Task: estimate the HSE06 result for Hᵢ-Ge_Al in 2H-AlN (charge -1, spin 1/2, about Cs symmetry, nucleus: N with 3 Al at 1.85 to 1.87 Å and 1 Ge at 2.10 Å, 2.1 Å from the atom with the most spin) (remark: this charge is never the stable one).
Answer: isotropic hyperfine parameter A_iso of ¹⁴N 60.1 MHz, dipolar hyperfine coupling T of ¹⁴N (A∥ = A_iso + 2T) 6.30 MHz, ¹⁴N nuclear quadrupole coupling constant 1.07 MHz, nuclear quadrupole coupling asymmetry η 0.50, spin-up minus spin-down electron count in the atom's Voronoi cell 0.138 electrons and atomic s spin population ρs (PAW sphere) 0.020 electrons

Task: estimate the r²SCAN on HSE06 geometries result for the Rh_Si defect in β-Si₃N₄ (charge -2, spin 3/2, about Cs symmetry, nucleus: N with 2 Si at 1.64 Å and 1 Rh at 2.04 Å, 2.04 Å from the atom with the most spin, mean of 2 alike) (remark: in a test radical the isotropic part was over 25% off the all-electron value).
Answer: isotropic hyperfine parameter A_iso of ¹⁴N 7.13 MHz and dipolar hyperfine coupling T of ¹⁴N (A∥ = A_iso + 2T) 1.57 MHz

Task: estimate the r²SCAN on HSE06 geometries result for C on N's site next to Mg on B's site in BN (F-43m) (charge -1, spin 1/2, about C3v symmetry, nucleus: N with 3 B at 1.50 Å and 1 Mg at 1.83 Å, 3.04 Å from the atom with the most spin, mean of 3 alike) (remark: in a test radical the isotropic part was over 25% off the all-electron value).
Answer: isotropic hyperfine parameter A_iso of ¹⁴N 2.18 MHz and dipolar hyperfine coupling T of ¹⁴N (A∥ = A_iso + 2T) 0.99 MHz

Task: estimate the r²SCAN on HSE06 geometries result for Mg_Ga-Al_Ga in wurtzite GaN (P6₃mc, hexagonal) (charge 0, spin 1/2, about C1 symmetry, nucleus: N with 3 Ga at 1.90 to 1.91 Å and 1 Mg at 2.04 Å, 3.34 Å from the atom with the most spin) (remark: may not be the lowest state of this charge; not fully relaxed; the cell is far too small for this state; in a test radical the isotropic part was over 25% off the all-electron value).
Answer: isotropic hyperfine parameter A_iso of ¹⁴N 1.64 MHz and dipolar hyperfine coupling T of ¹⁴N (A∥ = A_iso + 2T) 1.64 MHz

Task: estimate the PBEsol on HSE06 geometries result for Al on Si's site next to Al on Si's site in Si2N2O (Cmc21) (charge +1, spin 3/2, about C1 symmetry, nucleus: N with 2 Si at 1.77 to 1.78 Å and 1 Al at 1.89 Å, 2.91 Å from the atom with the most spin) (remark: not a gapped ground state in this method).
Answer: isotropic hyperfine parameter A_iso of ¹⁴N 3.44 MHz, dipolar hyperfine coupling T of ¹⁴N (A∥ = A_iso + 2T) 7.23 MHz, ¹⁴N nuclear quadrupole coupling constant 2.10 MHz and spin-up minus spin-down electron count in the atom's Voronoi cell 0.467 electrons